Simulation summary

Calculations on NbCoIrAl in F-43m with r2SCAN yield a formation enthalpy of -0.7 eV atom⁻¹.
With r2SCAN + spin-orbit coupling, we obtain for KLiSrCl₄ in P2₁/m an energy separation of the spin-split valence bands of 0.00 meV, a spin-splitting parameter α of the valence band of 0.00 eV Å, a spin splitting of the conduction band of 0.00 meV and a linear spin-splitting coefficient of the conduction band of 0.00 eV Å.
Calculations on SrLa₂Sn₂ in P4/mbm with r2SCAN yield a La 5d electron count per atom (filled states) of 2.2, a normalized first moment of the occupied La 5d projected density of states about E_F of -1.65 eV, a La 4f electron count per atom (filled states) of 0.1, a normalized first moment of the occupied La 4f projected density of states about E_F of -0.95 eV, a Sn 5s electron count per atom (filled states) of 1.5 and a normalized first moment of the occupied Sn 5s projected density of states about E_F of -6.84 eV.
Calculations on UHSBr in R3m with r2SCAN+rVV10 yield a ⟨q_Bader⟩(U) of 2.07 e, a ⟨q_Bader⟩(H) of -0.53 e, a ⟨q_Bader⟩(S) of -0.98 e and a ⟨q_Bader⟩(Br) of -0.56 e.
With r2SCAN, we obtain for Mg₃Pt₅ in Cmmm (remark: metallic, and in good metals electrons carry most of the heat) a bulk/shear modulus ratio of 2.29, a P-wave velocity V_P of 4.34 km/s, a shear sound velocity of 2.28 km/s, an average speed of sound of 2.55 km/s, a Θ_D of 305 K and a κ_ph,min of 0.80 W/(m K).
With r2SCAN, we obtain for AcGaHfO₅ in C2/c a r2SCAN E_g w/o SOC of 4.54 eV.
With r2SCAN+rVV10, we obtain for CaH2Cl6 in C2/c an average volume per atom of 25 Å^3/atom.
Calculations on V₃CrRu₄ in Pmmm with r2SCAN yield an average interband contribution to Im(ε) in the 800–2500 nm range of 48.